Computed values

DFT (PBEsol) run on NbAuAl [I4mm] finished: electrical resistivity at 300 K = 44 uOhm cm
GW (G₀W₀@HSE06) run on CsBiS₂ [R3m] finished: calculated direct band gap = 2.590 eV [experiment: CsBiS2 (β, CsSbS2 type, P21/c): band gap = 1.43 eV]